According to r2SCAN + Boltzmann transport with a constant mean free path, alpha-molybdenum monoboride (DFT-r2SCAN optimised crystal structure) (remark: this method missed its lab check) has an ordinary low-field Hall coefficient RH for B ∥ a at 295 K (negative for electrons) of -1.34 ×10⁻¹⁰ m³/C, a normal Hall coefficient at 295 K in a weak magnetic field parallel to c (negative for n-type conduction) of -0.761 ×10⁻¹⁰ m³/C and a 295 K ordinary Hall coeff. (low field, avg. over directions, − for electrons, + for holes) of -1.15 ×10⁻¹⁰ m³/C.
At the r2SCAN + Boltzmann transport with a constant mean free path level, BaAu2Sb2 (barium gold antimonide) [P21/m] (r2SCAN-optimized geometry with lattice parameters b < a < c) (remark: this method missed its lab check; without dispersion, so weakly bound layers or chains may lie too far apart; so anisotropic that a polycrystal's value can lie far from the mean) shows a 295 K ordinary Hall coeff. (low field, avg. over directions, − for electrons, + for holes) of 3.42 ×10⁻¹⁰ m³/C.
According to r2SCAN + Boltzmann transport with a constant mean free path, intermetallic La3Ni4Ga2 [C2/m] (r2SCAN-relaxed structure, b < c < a) (remark: this method missed its lab check; the bands' parts of the mean Hall coefficient nearly cancel, so unequal scattering could change even its sign) has a 295 K ordinary Hall coeff. (low field, avg. over directions, − for electrons, + for holes) of 1.67 ×10⁻¹⁰ m³/C.
At the r2SCAN + Boltzmann transport with a constant mean free path level, L21 InCu2Sc (DFT-r2SCAN optimised crystal structure) (remark: this method missed its lab check; the mean Hall coefficient's sign depends on the scattering that is assumed; the bands' parts of the mean Hall coefficient nearly cancel, so unequal scattering could change even its sign) shows an ordinary Hall effect (OHE) coefficient at 295 K (weak field, negative for electrons) of 1.63 ×10⁻¹⁰ m³/C.
According to r2SCAN with spin–orbit coupling + Boltzmann transport with a constant mean free path, intermetallic Mg2Ga5 [I4/mmm] (DFT-r2SCAN optimised crystal structure) (remark: the same calculation in r2SCAN missed its lab check; a component's sign depends on the scattering that is assumed) has an ordinary low-field Hall coefficient RH for B ∥ a at 295 K (negative for electrons) of 4.72 ×10⁻¹⁰ m³/C, a normal Hall coefficient at 295 K in a weak magnetic field parallel to c (negative for n-type conduction) of -0.448 ×10⁻¹⁰ m³/C and a 295 K ordinary Hall coeff. (low field, avg. over directions, − for electrons, + for holes) of 3.00 ×10⁻¹⁰ m³/C.
According to LAK + Boltzmann transport with a constant mean free path, intermetallic CaNiIn2 [Cmcm] (DFT-r2SCAN optimised structure, a0 < c0 < b0) (remark: the same calculation in r2SCAN missed its lab check; a component's sign depends on the scattering that is assumed) has an ordinary low-field Hall coefficient RH for B ∥ a at 295 K (negative for electrons) of -0.184 ×10⁻¹⁰ m³/C, an ordinary low-field Hall coefficient RH for B ∥ b at 295 K (negative for electrons) of 3.54 ×10⁻¹⁰ m³/C, a normal Hall coefficient at 295 K in a weak magnetic field parallel to c (negative for n-type conduction) of -1.65 ×10⁻¹⁰ m³/C and a 295 K ordinary Hall coeff. (low field, avg. over directions, − for electrons, + for holes) of 0.571 ×10⁻¹⁰ m³/C.
According to PBEsol + Boltzmann transport with a constant mean free path, Pd5ZnSe [P4/mmm] (r2SCAN structure) (remark: the same calculation in r2SCAN missed its lab check; a component's sign depends on the scattering that is assumed) has an ordinary low-field Hall coefficient RH for B ∥ a at 295 K (negative for electrons) of 4.68 ×10⁻¹⁰ m³/C, a normal Hall coefficient at 295 K in a weak magnetic field parallel to c (negative for n-type conduction) of 1.61 ×10⁻¹⁰ m³/C and a 295 K ordinary Hall coeff. (low field, avg. over directions, − for electrons, + for holes) of 3.65 ×10⁻¹⁰ m³/C.
At the LAK + Boltzmann transport with a constant relaxation time level, Sc2Os5B4 (scandium osmium boride) [Pbam] (after r2SCAN structural relaxation, unit cell with c < a < b) (remark: the same calculation in r2SCAN missed its lab check on Hall coefficients for a constant mean free path; so anisotropic that a polycrystal's value can lie far from the mean) shows an ordinary low-field Hall coefficient RH for B ∥ a at 295 K (negative for electrons) of 7.38 ×10⁻¹⁰ m³/C, an ordinary low-field Hall coefficient RH for B ∥ b at 295 K (negative for electrons) of -45.8 ×10⁻¹⁰ m³/C, a normal Hall coefficient at 295 K in a weak magnetic field parallel to c (negative for n-type conduction) of -21.8 ×10⁻¹⁰ m³/C and a 295 K ordinary Hall coeff. (low field, avg. over directions, − for electrons, + for holes) of -20.1 ×10⁻¹⁰ m³/C.